First-principles data

We ran r2SCAN+rVV10 on the reaction RuCp2 → C10H9Ru* + H* (dissociative adsorption) on bare Ru(0001) (1.01 nm² cell) and found that its net Bader charge of the reacting C atom at the saddle point is -0.32 e and its net Bader charge of the reacting H atom at the saddle point is 0.01 e. When the V_Pd–H complex in Pd2Si (dipalladium silicide) (space group P-62m, #189) (most stable of the nonequivalent Pd vacancy sites, H neighboring 2 Pd) is calculated with r2SCAN, the net Bader charge of hydrogen is -0.06 e and the volume of the H atom's Bader basin is 4.6 Å3. We ran optB88-vdW//rev-vdW-DF2 on the adsorbed Ta(NH3)Cl species on the N-terminated (10-11) facet of ε-phase TaN (remark: the same calculation in rev-vdW-DF2 missed its lab check; some starts fell apart, so it may be short-lived) and found that its energy of formation from Ta(s), HCl(g), NH3(g) and H2(g) is -2.82 eV. When a single Ag adatom on monolayer MoS2 (without surface reaction) is calculated with HSE06+D3(BJ)//r2SCAN+rVV10 (remark: the same calculation in r2SCAN+rVV10 missed its lab check), the atomic binding energy to the surface, referenced to the atom in vacuum (positive if bound) is 0.85 eV.